Computed values

Compound; Space group; Method; Magnetization M [μB per atom]
ZrNbAl; Pmm2; DFT-r2SCAN; 0.0